Calculated properties

According to binary-encounter-Bethe (BEB) theory on Hartree-Fock orbitals with an ωB97M-V threshold, gaseous Co(CO)2(NO)(CNMe) (name: dicarbonyl(methyl isocyanide)(nitrosyl)cobalt) (remark: not checked against measurements; its ionization threshold is unsure; Hartree-Fock's electronic state may differ from DFT's; spin-contaminated) has a Maxwellian electron-impact ionization rate coefficient at T_e = 2 eV of 4e-16 m³/s, a Maxwellian electron-impact ionization rate coefficient at T_e = 3 eV of 2.4e-15 m³/s, a Maxwellian electron-impact ionization rate coefficient at T_e = 5 eV of 1.5e-14 m³/s and a Maxwellian electron-impact ionization rate coefficient at T_e = 10 eV of 8.3e-14 m³/s.
At the binary-encounter-Bethe (BEB) theory on Hartree-Fock orbitals with an ωB97M-V threshold level, gaseous Hf(NMe2)(OMe) (name: (dimethylamido)(methoxo)hafnium) (remark: not checked against measurements; Hartree-Fock's electronic state may differ from DFT's) shows a Maxwellian electron-impact ionization rate coefficient at T_e = 2 eV of 2.4e-15 m³/s, a Maxwellian electron-impact ionization rate coefficient at T_e = 3 eV of 1e-14 m³/s, a Maxwellian electron-impact ionization rate coefficient at T_e = 5 eV of 3.9e-14 m³/s and a Maxwellian electron-impact ionization rate coefficient at T_e = 10 eV of 1.5e-13 m³/s.
At the binary-encounter-Bethe (BEB) theory on Hartree-Fock orbitals with an ωB97M-V threshold level, gaseous SnEtCl3 (name: trichloro(ethyl)tin) (remark: not checked against measurements) shows a Maxwellian electron-impact ionization rate coefficient at T_e = 2 eV of 2.4e-16 m³/s, a Maxwellian electron-impact ionization rate coefficient at T_e = 3 eV of 2.5e-15 m³/s, a Maxwellian electron-impact ionization rate coefficient at T_e = 5 eV of 2e-14 m³/s and a Maxwellian electron-impact ionization rate coefficient at T_e = 10 eV of 1.1e-13 m³/s.
At the binary-encounter-Bethe (BEB) theory on Hartree-Fock orbitals with an ωB97M-V threshold level, gaseous TaCl4(OPh) (name: tetrachloro(phenoxo)tantalum) (remark: not checked against measurements; Hartree-Fock's electronic state may differ from DFT's) shows a Maxwellian electron-impact ionization rate coefficient at T_e = 2 eV of 5.7e-16 m³/s, a Maxwellian electron-impact ionization rate coefficient at T_e = 3 eV of 4.8e-15 m³/s, a Maxwellian electron-impact ionization rate coefficient at T_e = 5 eV of 3.3e-14 m³/s and a Maxwellian electron-impact ionization rate coefficient at T_e = 10 eV of 1.8e-13 m³/s.
At the binary-encounter-Bethe (BEB) theory on Hartree-Fock orbitals with an ωB97M-V threshold level, gaseous PO (name: phosphorus monoxide) (remark: not checked against measurements) shows a Maxwellian electron-impact ionization rate coefficient at T_e = 2 eV of 2e-16 m³/s, a Maxwellian electron-impact ionization rate coefficient at T_e = 3 eV of 1.2e-15 m³/s, a Maxwellian electron-impact ionization rate coefficient at T_e = 5 eV of 6.7e-15 m³/s and a Maxwellian electron-impact ionization rate coefficient at T_e = 10 eV of 3.2e-14 m³/s.
At the binary-encounter-Bethe (BEB) theory on Hartree-Fock orbitals with an ωB97M-V threshold level, gaseous Mo(cod)(CO)2 (name: dicarbonyl(1,5-cyclooctadiene)molybdenum) (remark: not checked against measurements; Hartree-Fock's electronic state may differ from DFT's) shows a Maxwellian electron-impact ionization rate coefficient at T_e = 2 eV of 1.9e-15 m³/s, a Maxwellian electron-impact ionization rate coefficient at T_e = 3 eV of 1e-14 m³/s, a Maxwellian electron-impact ionization rate coefficient at T_e = 5 eV of 4.9e-14 m³/s and a Maxwellian electron-impact ionization rate coefficient at T_e = 10 eV of 2.2e-13 m³/s.
At the binary-encounter-Bethe (BEB) theory on Hartree-Fock orbitals with an ωB97M-V threshold level, gaseous PtCl4 (name: platinum tetrachloride) (remark: not checked against measurements; Hartree-Fock's electronic state may differ from DFT's) shows a Maxwellian electron-impact ionization rate coefficient at T_e = 2 eV of 2.2e-16 m³/s, a Maxwellian electron-impact ionization rate coefficient at T_e = 3 eV of 2.4e-15 m³/s, a Maxwellian electron-impact ionization rate coefficient at T_e = 5 eV of 1.8e-14 m³/s and a Maxwellian electron-impact ionization rate coefficient at T_e = 10 eV of 1e-13 m³/s.
At the binary-encounter-Bethe (BEB) theory on Hartree-Fock orbitals with an ωB97M-V threshold level, gaseous AlMe2Et (name: ethyldimethylaluminium) (remark: not checked against measurements) shows a Maxwellian electron-impact ionization rate coefficient at T_e = 2 eV of 3.7e-16 m³/s, a Maxwellian electron-impact ionization rate coefficient at T_e = 3 eV of 3e-15 m³/s, a Maxwellian electron-impact ionization rate coefficient at T_e = 5 eV of 2e-14 m³/s and a Maxwellian electron-impact ionization rate coefficient at T_e = 10 eV of 1.1e-13 m³/s.
According to binary-encounter-Bethe (BEB) theory on Hartree-Fock orbitals with an ωB97M-V threshold, gaseous AlH(NH2) (name: amidohydridoaluminium) (remark: not checked against measurements) has a Maxwellian electron-impact ionization rate coefficient at T_e = 2 eV of 5.9e-16 m³/s, a Maxwellian electron-impact ionization rate coefficient at T_e = 3 eV of 3.2e-15 m³/s, a Maxwellian electron-impact ionization rate coefficient at T_e = 5 eV of 1.5e-14 m³/s and a Maxwellian electron-impact ionization rate coefficient at T_e = 10 eV of 5.9e-14 m³/s.
At the binary-encounter-Bethe (BEB) theory on Hartree-Fock orbitals with an ωB97M-V threshold level, gaseous GeMe3(OAc) (name: (acetato)trimethylgermane) (remark: not checked against measurements) shows a Maxwellian electron-impact ionization rate coefficient at T_e = 2 eV of 3.5e-16 m³/s, a Maxwellian electron-impact ionization rate coefficient at T_e = 3 eV of 3e-15 m³/s, a Maxwellian electron-impact ionization rate coefficient at T_e = 5 eV of 2.1e-14 m³/s and a Maxwellian electron-impact ionization rate coefficient at T_e = 10 eV of 1.2e-13 m³/s.
According to binary-encounter-Bethe (BEB) theory on Hartree-Fock orbitals with an ωB97M-V threshold, gaseous AsH(iPr) (name: hydrido(isopropyl)arsenic) (remark: not checked against measurements) has a Maxwellian electron-impact ionization rate coefficient at T_e = 2 eV of 5e-16 m³/s, a Maxwellian electron-impact ionization rate coefficient at T_e = 3 eV of 3.4e-15 m³/s, a Maxwellian electron-impact ionization rate coefficient at T_e = 5 eV of 2e-14 m³/s and a Maxwellian electron-impact ionization rate coefficient at T_e = 10 eV of 9.4e-14 m³/s.
At the binary-encounter-Bethe (BEB) theory on Hartree-Fock orbitals with an ωB97M-V threshold level, gaseous HfMeCl (name: chloro(methyl)hafnium) (remark: not checked against measurements; Hartree-Fock's electronic state may differ from DFT's) shows a Maxwellian electron-impact ionization rate coefficient at T_e = 2 eV of 1e-15 m³/s, a Maxwellian electron-impact ionization rate coefficient at T_e = 3 eV of 5.4e-15 m³/s, a Maxwellian electron-impact ionization rate coefficient at T_e = 5 eV of 2.5e-14 m³/s and a Maxwellian electron-impact ionization rate coefficient at T_e = 10 eV of 1e-13 m³/s.